First-principles data

When a film of α-BiNbO4(010) on columbite MgNb2O6(100) is calculated with r2SCAN+rVV10, the work of interfacial separation is 2.08 J/m^2, the shortest interfacial contact distance is 2.03 Å and the interfacial dipole shift is 0.147 eV.